[r²SCAN] ordered Ba0.25Ca0.75O (Cmmm) (remark: without LO-TO splitting): top optical phonon = 496 cm-1
[SevenNet-l3i5 (machine-learned potential)] Ca2ZrTiO6 (C2/m) (remark: without LO-TO splitting): top optical phonon = 776 cm-1
[SG4] ordered In0.5Ga0.5As0.5Sb0.5 (Pmm2), -4.5% uniaxial deformation along [100] (remark: without LO-TO splitting): top optical phonon = 240 cm-1
[GGA-PBEsol] CsPbBr3 (I4/mcm), (110)-plane biaxial strain: +1.6% (remark: without LO-TO splitting): top optical phonon = 151 cm-1
[PET-OMAD-S (machine-learned potential)] Ag3Te2 (P-3m1) (remark: without LO-TO splitting): top optical phonon = 127 cm-1
[GGA-PBEsol] ordered Hf0.5Ti0.5SnC2 (P3m1) (remark: without LO-TO splitting): top optical phonon = 726 cm-1
[GGA-PBEsol] Sr3ZnO4 (I-42m) (remark: without LO-TO splitting): top optical phonon = 495 cm-1
[r²SCAN] K2TlAsCl6 (R3), -0.8% biaxial strain in the (11-20) plane (remark: without LO-TO splitting): top optical phonon = 258 cm-1